Computed values

The removal of one surface atom as SiF(g) on silicon (100)-(2×1) with a single chlorine on each dimer atom, after 6.8 Cl per nm² are replaced by fluorine (cell area 1.18 nm²) was studied in rev-vdW-DF2//r2SCAN+rVV10 (remark: not checked against measurements; an upper bound), where its energy required for removal at the least strongly held site found, any ligands being taken from the surface equals 5.54 eV. The removal of one surface atom as HfBr4(g) on surface of amorphous HfO₂, initially clean, with HBr adsorbed at an areal density of 5.0 nm⁻² (cell area 1.20 nm²) was studied in rev-vdW-DF2//r2SCAN+rVV10 (remark: not checked against measurements; a rebuilt layer, which a real surface needn't reach; an upper bound; one patch of a glass that a learned potential made), where its energy required for removal at the least strongly held site found, any ligands being taken from the surface equals 3.75 eV. Within RPBE//r2SCAN+rVV10, the removal of one surface atom as CuI(g) on I/Cu(110) with 8.4 I atoms nm⁻² adsorbed on the originally clean surface (cell area 0.72 nm²) (remark: not checked against measurements; a rebuilt layer, which a real surface needn't reach; an upper bound) is found to have an energy required for removal at the least strongly held site found, any ligands being taken from the surface of 1.02 eV. Within rev-vdW-DF2//r2SCAN+rVV10, the removal of one surface atom as AlH3(g) on H/Al(110) with 8.9 H atoms nm⁻² adsorbed on the originally clean surface (cell area 0.90 nm²) (remark: not checked against measurements; a rebuilt layer, which a real surface needn't reach; an upper bound) is found to have an energy required for removal at the least strongly held site found, any ligands being taken from the surface of 1.40 eV.